Computed values

r2SCAN meta-GGA gives an O atom (bonded to 1 In and 3 Zn at 1.96 to 2.22 Å) in amorphous In-Zn oxide (In:Zn = 1:5) (defect-free, quenched sample 6) (remark: such values missed their lab check; a learned potential made the glass) a ¹⁷O NMR quadrupolar coupling parameter C_Q of 2.77 MHz and an asymmetry parameter η of the electric field gradient tensor of 0.35.

r2SCAN meta-GGA predicts that an O atom (bonded to 2 Ga and 1 Zn; 3.77 Å from the defect) at an O vacancy (charge 0; the missing O was bonded to 2 Ga and 1 Zn; nearest metals Ga at 1.5 Å, Ga at 1.6 Å, Zn at 2.4 Å, Zn at 3.1 Å and Ga at 3.2 Å) in non-crystalline Ga-Zn oxide of metal composition Ga:Zn = 2:1 (remark: such values missed their lab check; a learned potential made the glass) has a ¹⁷O NMR quadrupolar coupling parameter C_Q of 5.42 MHz and an asymmetry parameter η of the electric field gradient tensor of 0.69.

r2SCAN meta-GGA predicts that an O atom (neighbours In at 2.09 Å (which has 5 O), In at 2.18 Å (5 O), In at 2.25 Å (5 O), In at 2.35 Å (5 O); 2.8 Å from the defect) at interstitial H (charge -1; as H on metal; nearest metals In at 1.9 Å, In at 2.2 Å, Ga at 2.9 Å, Zn at 2.9 Å and In at 3.1 Å) in a-In–Ga–Zn–O with cation ratio In:Ga:Zn = 10:1:1 (remark: such values missed their lab check; a learned potential made the glass; usually not the lowest form at this charge) has a ¹⁷O NMR quadrupolar coupling parameter C_Q of 2.15 MHz and an asymmetry parameter η of the electric field gradient tensor of 0.75.

r2SCAN meta-GGA gives an O atom (bonded to 3 Ga at 1.85 to 2.04 Å) in non-crystalline In-Ga oxide of metal composition In:Ga = 1:5 (defect-free, quenched sample 5) (remark: such values missed their lab check; a learned potential made the glass) a ¹⁷O NMR quadrupolar coupling parameter C_Q of 5.66 MHz and an asymmetry parameter η of the electric field gradient tensor of 0.57.

r2SCAN meta-GGA predicts that an O atom (bonded to 1 In, 1 Ga and 1 Zn; 3.13 Å from the defect) at an O vacancy (charge 0; the missing O was bonded to 1 In and 2 Zn; nearest metals Zn at 1.6 Å, Zn at 1.6 Å, In at 2.1 Å, Zn at 2.8 Å and In at 3.0 Å) in a-In–Ga–Zn–O with cation ratio In:Ga:Zn = 1:1:2 (remark: such values missed their lab check; a learned potential made the glass) has a ¹⁷O NMR quadrupolar coupling parameter C_Q of -5.19 MHz and an asymmetry parameter η of the electric field gradient tensor of 0.73.

r2SCAN meta-GGA predicts that an O atom (bonded to 2 In and 1 Ga; 3.14 Å from the defect) at an O vacancy (charge +2; the missing O was bonded to 1 In and 2 Ga; nearest metals Ga at 2.0 Å, In at 2.0 Å, Ga at 3.0 Å, Ga at 3.1 Å and Ga at 3.5 Å) in a-In–Ga–Zn–O with cation ratio In:Ga:Zn = 2:3:1 (remark: such values missed their lab check; a learned potential made the glass) has a ¹⁷O NMR quadrupolar coupling parameter C_Q of 4.59 MHz and an asymmetry parameter η of the electric field gradient tensor of 0.24.

r2SCAN meta-GGA gives an O atom (bonded to 4 In; to 3 In without the defect; 3.64 Å from the defect) at an O vacancy with one H 2.6 Å away (charge -1; as H on metal; the missing O was bonded to 4 In; the metals nearest to the vacant site are In at 1.8 Å, In at 2.1 Å, In at 2.3 Å, In at 3.0 Å and In at 3.9 Å) in In2O3 in the amorphous phase (remark: such values missed their lab check; a learned potential made the glass; it may ionize in a larger cell; metals trap two of the electrons, and in HSE06 such forms are almost never as stable as charge +1) a ¹⁷O NMR quadrupolar coupling parameter C_Q of -3.00 MHz and an asymmetry parameter η of the electric field gradient tensor of 0.51.

r2SCAN meta-GGA gives an O atom (bonded to 3 In and 1 Ga; 3.88 Å from the defect) at an O vacancy holding two H (charge 0; as two H on metals; the missing O was bonded to 4 In; nearest metals In at 2.2 Å, In at 2.2 Å, In at 2.2 Å, In at 2.4 Å and In at 3.7 Å) in non-crystalline In-Ga oxide of metal composition In:Ga = 3:1 (remark: such values missed their lab check; a learned potential made the glass; the sign means little, as η is near 1) a ¹⁷O NMR quadrupolar coupling parameter C_Q of -3.29 MHz and an asymmetry parameter η of the electric field gradient tensor of 0.93.

LAK on r2SCAN geometries gives an O atom (bonded to 1 In and 2 Ga; to 2 In and 2 Ga without the defect; 2.57 Å from the defect) at an O vacancy with one H 2.5 Å away (charge +1; as H on metal; the missing O was bonded to 3 Ga; the metals nearest to the vacant site are Ga at 1.8 Å, Ga at 2.2 Å, Ga at 2.3 Å, Zn at 2.8 Å and Ga at 3.1 Å) in a-In–Ga–Zn–O with cation ratio In:Ga:Zn = 1:4:1 (remark: such values missed their lab check; a learned potential made the glass) a ¹⁷O NMR quadrupolar coupling parameter C_Q of 3.65 MHz.

r2SCAN meta-GGA predicts that an O atom (bonded to 1 In, 1 Ga and 1 Zn; 3.03 Å from the defect) at an O vacancy (charge +2; the missing O was bonded to 1 In, 1 Ga and 2 Zn; nearest metals Zn at 2.2 Å, Ga at 2.3 Å, Zn at 2.4 Å, In at 2.6 Å and Zn at 3.4 Å) in a-In–Ga–Zn–O with cation ratio In:Ga:Zn = 2:1:3 (remark: such values missed their lab check; a learned potential made the glass) has a ¹⁷O NMR quadrupolar coupling parameter C_Q of 4.85 MHz and an asymmetry parameter η of the electric field gradient tensor of 0.71.

HSE06 on r2SCAN geometries predicts that an O atom (bonded to 3 In and 1 Zn; 3.57 Å from the defect) at interstitial H (charge +1; as a hydroxyl; nearest metals In at 2.5 Å, In at 2.5 Å, In at 2.8 Å, In at 3.0 Å and In at 3.3 Å) in a-In–Ga–Zn–O with cation ratio In:Ga:Zn = 4:1:1 (remark: such values missed their lab check; a learned potential made the glass) has a ¹⁷O NMR quadrupolar coupling parameter C_Q of -2.33 MHz.

LAK on r2SCAN geometries predicts that an O atom (bonded to 2 In and 1 Zn; 3.86 Å from the defect) at an O vacancy (charge +2; the missing O was bonded to 1 In, 1 Ga and 1 Zn; nearest metals Ga at 1.9 Å, Zn at 2.0 Å, In at 2.6 Å, Ga at 3.3 Å and Ga at 3.3 Å) in a-In–Ga–Zn–O with cation ratio In:Ga:Zn = 2:1:2 (remark: such values missed their lab check; a learned potential made the glass; includes a lasting rearrangement of the glass) has a ¹⁷O NMR quadrupolar coupling parameter C_Q of -3.89 MHz.

r2SCAN meta-GGA gives an O atom (bonded to 1 In and 2 Ga at 1.82 to 2.06 Å) in amorphous In-Ga oxide (In:Ga = 2:1) (defect-free, quenched sample 6) (remark: such values missed their lab check; a learned potential made the glass) a ¹⁷O NMR quadrupolar coupling parameter C_Q of 4.95 MHz and an asymmetry parameter η of the electric field gradient tensor of 0.40.

HSE06 on r2SCAN geometries gives an O atom (bonded to 1 Ga and 3 Zn at 1.88 to 2.22 Å) in non-crystalline Ga-Zn oxide of metal composition Ga:Zn = 1:1 (defect-free, quenched sample 5) (remark: such values missed their lab check; a learned potential made the glass; the sign means little, as η is near 1) a ¹⁷O NMR quadrupolar coupling parameter C_Q of -3.64 MHz.

HSE06 on r2SCAN geometries gives an O atom (bonded to 4 In and 1 Zn; 2.76 Å from the defect) at an O vacancy holding one H (charge +1; as H on metal; the missing O was bonded to 2 In and 2 Zn; nearest metals Zn at 1.8 Å, In at 2.2 Å, In at 2.2 Å, Zn at 2.9 Å and Zn at 3.5 Å) in amorphous In-Ga-Zn oxide (In:Ga:Zn = 5:1:3) (remark: such values missed their lab check; a learned potential made the glass) a ¹⁷O NMR quadrupolar coupling parameter C_Q of 4.02 MHz.

HSE06 on r2SCAN geometries gives an O atom (bonded to 3 In; 1.58 Å from the defect) at interstitial H (charge -1; as a hydroxyl; nearest metals In at 2.5 Å, Zn at 2.5 Å, In at 2.6 Å, In at 2.7 Å and In at 3.0 Å) in non-crystalline In-Zn oxide of metal composition In:Zn = 2:1 (remark: such values missed their lab check; a learned potential made the glass; it may ionize in a larger cell; metals trap two of the electrons, and in HSE06 such forms are almost never as stable as charge +1) a ¹⁷O NMR quadrupolar coupling parameter C_Q of 4.81 MHz.

HSE06 on r2SCAN geometries predicts that an O atom (bonded to 3 Ga; 3.57 Å from the defect) at an O vacancy (charge +2; the missing O was bonded to 3 Ga; nearest metals Ga at 1.6 Å, Ga at 2.5 Å, Ga at 2.7 Å, Ga at 3.2 Å and Ga at 3.3 Å) in Ga2O3 in the amorphous phase (remark: such values missed their lab check; a learned potential made the glass) has a ¹⁷O NMR quadrupolar coupling parameter C_Q of 6.74 MHz.

LAK on r2SCAN geometries gives an O atom (bonded to 2 In and 1 Ga; 2.98 Å from the defect) at an O vacancy holding one H (charge +1; as H on metal; the missing O was bonded to 1 In and 2 Ga; nearest metals Ga at 1.9 Å, Ga at 1.9 Å, In at 2.4 Å, In at 3.4 Å and Ga at 3.5 Å) in non-crystalline In-Ga oxide of metal composition In:Ga = 1:1 (remark: such values missed their lab check; a learned potential made the glass) a ¹⁷O NMR quadrupolar coupling parameter C_Q of 5.08 MHz.

LAK on r2SCAN geometries predicts that an O atom (bonded to 3 In and 1 Zn; 3.87 Å from the defect) at an O vacancy with one H 2.2 Å away (charge -1; as H on metal; the missing O was bonded to 1 In and 2 Ga; the metals nearest to the vacant site are Ga at 1.0 Å, Ga at 1.8 Å, In at 2.7 Å, In at 3.0 Å and Zn at 3.4 Å) in a-In–Ga–Zn–O with cation ratio In:Ga:Zn = 2:1:1 (remark: such values missed their lab check; a learned potential made the glass; metals trap two of the electrons, and in HSE06 such forms are almost never as stable as charge +1) has a ¹⁷O NMR quadrupolar coupling parameter C_Q of 2.94 MHz.

LAK on r2SCAN geometries gives an O atom (neighbours Zn at 1.92 Å (which has 3 O), Zn at 1.94 Å (4 O), Zn at 2.00 Å (4 O), In at 2.10 Å (5 O); 3.43 Å from the defect) at interstitial H (charge -1; as H on metal; nearest metals Zn at 1.6 Å, Zn at 1.9 Å, In at 2.0 Å, Zn at 2.2 Å and In at 3.4 Å) in amorphous In-Ga-Zn oxide (In:Ga:Zn = 5:1:6) (remark: such values missed their lab check; a learned potential made the glass; usually not the lowest form at this charge) a ¹⁷O NMR quadrupolar coupling parameter C_Q of -2.27 MHz and an asymmetry parameter η of the electric field gradient tensor of 0.81.

LAK on r2SCAN geometries predicts that an O atom (of a hydroxyl; neighbours Ga at 1.88 Å (which has 5 O), Zn at 2.10 Å (5 O); H at 0.971 Å; 0.97 Å from the defect) at an O vacancy holding two H (charge +2; as one H on metal and a hydroxyl; the missing O was bonded to 1 Ga and 3 Zn; nearest metals Zn at 1.8 Å, Zn at 1.9 Å, Ga at 2.2 Å, Zn at 2.9 Å and Ga at 3.3 Å) in amorphous In-Ga-Zn oxide (In:Ga:Zn = 1:3:2) (remark: such values missed their lab check; a learned potential made the glass) has a ¹⁷O NMR quadrupolar coupling parameter C_Q of -6.72 MHz and an asymmetry parameter η of the electric field gradient tensor of 0.69.

r2SCAN meta-GGA predicts that an O atom (bonded to 2 Ga and 1 Zn; 2.23 Å from the defect) at interstitial H (charge +1; as a hydroxyl; nearest metals Ga at 2.4 Å, Zn at 2.7 Å, In at 2.7 Å, Ga at 2.8 Å and In at 3.2 Å) in a-In–Ga–Zn–O with cation ratio In:Ga:Zn = 3:2:1 (remark: such values missed their lab check; a learned potential made the glass) has a ¹⁷O NMR quadrupolar coupling parameter C_Q of 5.93 MHz and an asymmetry parameter η of the electric field gradient tensor of 0.18.

HSE06 on r2SCAN geometries gives an O atom (bonded to 2 In and 2 Zn; 2.61 Å from the defect) at an O vacancy with one H 2.9 Å away (charge -1; as H on metal; the missing O was bonded to 1 In and 3 Zn; the metals nearest to the vacant site are Zn at 1.5 Å, Zn at 1.6 Å, Zn at 1.9 Å, In at 2.7 Å and In at 2.9 Å) in non-crystalline In-Zn oxide of metal composition In:Zn = 1:2 (remark: such values missed their lab check; a learned potential made the glass; metals trap two of the electrons, and in HSE06 such forms are almost never as stable as charge +1) a ¹⁷O NMR quadrupolar coupling parameter C_Q of 1.94 MHz.

HSE06 on r2SCAN geometries gives an O atom (bonded to 2 In and 2 Zn; 2.95 Å from the defect) at an O vacancy holding one H (charge +1; as H on metal; the missing O was bonded to 1 In and 2 Zn; nearest metals Zn at 1.7 Å, Zn at 1.9 Å, In at 2.2 Å, Zn at 3.3 Å and Zn at 3.5 Å) in non-crystalline In-Zn oxide of metal composition In:Zn = 1:1 (remark: such values missed their lab check; a learned potential made the glass) a ¹⁷O NMR quadrupolar coupling parameter C_Q of 1.44 MHz.

r2SCAN meta-GGA gives an O atom (bonded to 3 Ga at 1.86 to 1.89 Å) in non-crystalline In-Ga oxide of metal composition In:Ga = 1:2 (defect-free, quenched sample 4) (remark: such values missed their lab check; a learned potential made the glass) a ¹⁷O NMR quadrupolar coupling parameter C_Q of 7.08 MHz and an asymmetry parameter η of the electric field gradient tensor of 0.34.

r2SCAN meta-GGA gives an O atom (bonded to 4 Zn; 3.16 Å from the defect) at an O vacancy holding one H (charge -1; as H on metal; the missing O was bonded to 1 Ga and 3 Zn; nearest metals Ga at 1.6 Å, Zn at 1.8 Å, Zn at 2.1 Å, Zn at 2.7 Å and Ga at 3.2 Å) in non-crystalline Ga-Zn oxide of metal composition Ga:Zn = 1:5 (remark: such values missed their lab check; a learned potential made the glass; metals trap two of the electrons, and in HSE06 such forms are almost never as stable as charge +1) a ¹⁷O NMR quadrupolar coupling parameter C_Q of 4.65 MHz and an asymmetry parameter η of the electric field gradient tensor of 0.32.

HSE06 on r2SCAN geometries predicts that an O atom (bonded to 1 In, 1 Ga and 1 Zn at 1.81 to 2.06 Å) in a-In–Ga–Zn–O with cation ratio In:Ga:Zn = 1:1:4 (defect-free, quenched sample 5) (remark: such values missed their lab check; a learned potential made the glass) has a ¹⁷O NMR quadrupolar coupling parameter C_Q of 5.11 MHz.

HSE06 on r2SCAN geometries predicts that an O atom (bonded to 1 In and 2 Ga at 1.84 to 2.14 Å) in a-In–Ga–Zn–O with cation ratio In:Ga:Zn = 1:3:6 (defect-free, quenched sample 6) (remark: such values missed their lab check; a learned potential made the glass) has a ¹⁷O NMR quadrupolar coupling parameter C_Q of 5.43 MHz.

LAK on r2SCAN geometries predicts that an O atom (bonded to 4 In; 3.07 Å from the defect) at interstitial H (charge -1; as H on metal; nearest metals In at 1.9 Å, In at 1.9 Å, In at 3.1 Å, In at 3.3 Å and Zn at 3.4 Å) in non-crystalline In-Zn oxide of metal composition In:Zn = 5:1 (remark: such values missed their lab check; a learned potential made the glass; usually not the lowest form at this charge) has a ¹⁷O NMR quadrupolar coupling parameter C_Q of 1.85 MHz.

HSE06 on r2SCAN geometries gives an O atom (bonded to 1 Ga and 2 Zn; 2.67 Å from the defect) at an O vacancy holding two H (charge 0; as two H on metals; the missing O was bonded to 1 In and 3 Zn; nearest metals Zn at 1.8 Å, In at 1.9 Å, Zn at 2.0 Å, Zn at 3.2 Å and Zn at 3.2 Å) in amorphous InGaZnO4 of low density (4.75 g/cm³) (remark: such values missed their lab check; a learned potential made the glass; includes a lasting rearrangement of the glass) a ¹⁷O NMR quadrupolar coupling parameter C_Q of 5.55 MHz.

r2SCAN meta-GGA predicts that an O atom (bonded to 2 In, 1 Ga and 1 Zn; 3.00 Å from the defect) at interstitial H (charge +1; as a hydroxyl; nearest metals In at 2.6 Å, Ga at 2.7 Å, In at 2.7 Å, In at 2.9 Å and In at 3.0 Å) in amorphous In-Ga-Zn oxide (In:Ga:Zn = 3:1:1) (remark: such values missed their lab check; a learned potential made the glass) has a ¹⁷O NMR quadrupolar coupling parameter C_Q of -2.11 MHz and an asymmetry parameter η of the electric field gradient tensor of 0.43.

LAK on r2SCAN geometries predicts that an O atom (bonded to 2 In and 1 Ga; 3.13 Å from the defect) at an O vacancy with one H 2.3 Å away (charge -1; as H on metal; the missing O was bonded to 1 In, 2 Ga and 1 Zn; the metals nearest to the vacant site are Ga at 1.6 Å, In at 1.7 Å, Ga at 2.5 Å, Zn at 2.6 Å and In at 3.7 Å) in a-In–Ga–Zn–O with cation ratio In:Ga:Zn = 1:2:1 (remark: such values missed their lab check; a learned potential made the glass; metals trap two of the electrons, and in HSE06 such forms are almost never as stable as charge +1) has a ¹⁷O NMR quadrupolar coupling parameter C_Q of 3.68 MHz.